Compound	Symmetry	Case	Functional	Remark	Result
MgInO(PO4)	Pnnm	interstitial H atom	the study of a defect in DD-RSH-CAM (with r2SCAN+rVV10's lattice and size correction)	-	DD-RSH-CAM donor level of H_i below the conduction band minimum 1.43 eV; defect acceptor ionization energy E_A − E_V from DD-RSH-CAM 5.58 eV; depth of the deepest CTL from the closest band edge (DD-RSH-CAM functional) 1.43 eV; H⁺ interstitial formation energy for E_F at the top of the valence band (DD-RSH-CAM, chemical potential set by H2 gas) -4.39 eV
NaHgAs7O18	R3m	interstitial H atom	the study of a defect in DD-RSH-CAM (with r2SCAN+rVV10's lattice and size correction)	-	DD-RSH-CAM donor level of H_i below the conduction band minimum 1.31 eV; defect acceptor ionization energy E_A − E_V from DD-RSH-CAM 3.97 eV; depth of the deepest CTL from the closest band edge (DD-RSH-CAM functional) 1.31 eV; H⁺ interstitial formation energy for E_F at the top of the valence band (DD-RSH-CAM, chemical potential set by H2 gas) -2.46 eV
LiCdBeGaO4	Pc	interstitial H	the study of a defect in DD-RSH-CAM (with r2SCAN's lattice and size correction)	-	DD-RSH-CAM donor level of H_i below the conduction band minimum 0.39 eV; defect acceptor ionization energy E_A − E_V from DD-RSH-CAM 5.21 eV; depth of the deepest CTL from the closest band edge (DD-RSH-CAM functional) 0.39 eV; H⁺ interstitial formation energy for E_F at the top of the valence band (DD-RSH-CAM, chemical potential set by H2 gas) -3.04 eV
Ca4Nb2O9	P21/c	interstitial H	the study of a defect in DD-RSH-CAM (with r2SCAN's lattice and size correction)	-	DD-RSH-CAM donor level of H_i below the conduction band minimum 1.20 eV; defect acceptor ionization energy E_A − E_V from DD-RSH-CAM 5.20 eV; depth of the deepest CTL from the closest band edge (DD-RSH-CAM functional) 1.20 eV; H⁺ interstitial formation energy for E_F at the top of the valence band (DD-RSH-CAM, chemical potential set by H2 gas) -3.30 eV
SO2 (sulfur dioxide)	Aea2	interstitial H atom	the study of a defect in DD-RSH-CAM (with r2SCAN+rVV10's lattice and size correction)	-	DD-RSH-CAM donor level of H_i below the conduction band minimum 3.31 eV; defect acceptor ionization energy E_A − E_V from DD-RSH-CAM 6.04 eV; depth of the deepest CTL from the closest band edge (DD-RSH-CAM functional) 3.31 eV; H⁺ interstitial formation energy for E_F at the top of the valence band (DD-RSH-CAM, chemical potential set by H2 gas) -3.09 eV
Ga5AlO9	P-3	interstitial H atom	the study of a defect in DD-RSH-CAM (with r2SCAN+rVV10's lattice and size correction)	-	DD-RSH-CAM donor level of H_i below the conduction band minimum 0.48 eV; defect acceptor ionization energy E_A − E_V from DD-RSH-CAM 6.05 eV; depth of the deepest CTL from the closest band edge (DD-RSH-CAM functional) 0.48 eV; H⁺ interstitial formation energy for E_F at the top of the valence band (DD-RSH-CAM, chemical potential set by H2 gas) -3.04 eV
Na2GeO3 (sodium germanate)	Cmc2_1	interstitial H atom	the study of a defect in DD-RSH-CAM (with r2SCAN's lattice and size correction)	-	DD-RSH-CAM donor level of H_i below the conduction band minimum 1.70 eV; defect acceptor ionization energy E_A − E_V from DD-RSH-CAM 6.19 eV; depth of the deepest CTL from the closest band edge (DD-RSH-CAM functional) 1.70 eV; H⁺ interstitial formation energy for E_F at the top of the valence band (DD-RSH-CAM, chemical potential set by H2 gas) -3.99 eV
MgAs2O6	P-31m	interstitial H	the study of a defect in DD-RSH-CAM (with r2SCAN+rVV10's lattice and size correction)	-	DD-RSH-CAM donor level of H_i below the conduction band minimum 1.34 eV; defect acceptor ionization energy E_A − E_V from DD-RSH-CAM 6.14 eV; depth of the deepest CTL from the closest band edge (DD-RSH-CAM functional) 1.34 eV; H⁺ interstitial formation energy for E_F at the top of the valence band (DD-RSH-CAM, chemical potential set by H2 gas) -3.93 eV
K3TlNbO3F3	Aem2	interstitial H atom	the study of a defect in DD-RSH-CAM (on r2SCAN+rVV10's structures)	-	DD-RSH-CAM donor level of H_i below the conduction band minimum 0.69 eV; defect acceptor ionization energy E_A − E_V from DD-RSH-CAM 4.34 eV; depth of the deepest CTL from the closest band edge (DD-RSH-CAM functional) 0.69 eV
KCdCl3 (potassium cadmium trichloride)	Pnma	interstitial H atom	the study of a defect in DD-RSH-CAM (on r2SCAN+rVV10's structures)	-	DD-RSH-CAM donor level of H_i below the conduction band minimum 2.19 eV; defect acceptor ionization energy E_A − E_V from DD-RSH-CAM 4.78 eV; depth of the deepest CTL from the closest band edge (DD-RSH-CAM functional) 2.19 eV
SrCa2Sn2O7	Cmc2_1	interstitial H atom	the study of a defect in DD-RSH-CAM (in r2SCAN+rVV10's lattice)	-	DD-RSH-CAM donor level of H_i below the conduction band minimum 0.51 eV; defect acceptor ionization energy E_A − E_V from DD-RSH-CAM 5.28 eV; depth of the deepest CTL from the closest band edge (DD-RSH-CAM functional) 0.51 eV; H⁺ interstitial formation energy for E_F at the top of the valence band (DD-RSH-CAM, chemical potential set by H2 gas) -3.32 eV
HgP6ON10	C2/m	interstitial H atom	the study of a defect in DD-RSH-CAM (with r2SCAN+rVV10's lattice and size correction)	-	DD-RSH-CAM donor level of H_i below the conduction band minimum 1.14 eV; defect acceptor ionization energy E_A − E_V from DD-RSH-CAM 3.87 eV; depth of the deepest CTL from the closest band edge (DD-RSH-CAM functional) 1.14 eV; H⁺ interstitial formation energy for E_F at the top of the valence band (DD-RSH-CAM, chemical potential set by H2 gas) -2.28 eV
LiGeO2F	Pm	interstitial H atom	a hydrogen-like model (on r2SCAN+rVV10's band mass)	a hydrogen-like estimate	DD-RSH-CAM donor level of H_i below the conduction band minimum 0.05 eV; depth of the deepest CTL from the closest band edge (DD-RSH-CAM functional) 0.05 eV
Sn3O4F4	P21/c	interstitial H	a hydrogen-like model (on r2SCAN+rVV10's band mass)	a hydrogen-like estimate	DD-RSH-CAM donor level of H_i below the conduction band minimum 0.07 eV; depth of the deepest CTL from the closest band edge (DD-RSH-CAM functional) 0.07 eV
Li2Mg8InGaO12	C2/m	interstitial H atom	the study of a defect in DD-RSH-CAM (in r2SCAN+rVV10's lattice)	-	DD-RSH-CAM donor level of H_i below the conduction band minimum 0.43 eV; defect acceptor ionization energy E_A − E_V from DD-RSH-CAM 6.04 eV; depth of the deepest CTL from the closest band edge (DD-RSH-CAM functional) 0.43 eV; H⁺ interstitial formation energy for E_F at the top of the valence band (DD-RSH-CAM, chemical potential set by H2 gas) -3.09 eV
CaHgO2	R-3m	interstitial H	the study of a defect in DD-RSH-CAM (with r2SCAN's lattice and size correction)	-	DD-RSH-CAM donor level of H_i below the conduction band minimum 1.69 eV; defect acceptor ionization energy E_A − E_V from DD-RSH-CAM 3.97 eV; depth of the deepest CTL from the closest band edge (DD-RSH-CAM functional) 1.69 eV; H⁺ interstitial formation energy for E_F at the top of the valence band (DD-RSH-CAM, chemical potential set by H2 gas) -2.72 eV
InAlO3	Pnma	interstitial H atom	the study of a defect in DD-RSH-CAM (on r2SCAN+rVV10's structures)	-	DD-RSH-CAM donor level of H_i below the conduction band minimum 0.20 eV; defect acceptor ionization energy E_A − E_V from DD-RSH-CAM 5.86 eV; depth of the deepest CTL from the closest band edge (DD-RSH-CAM functional) 0.20 eV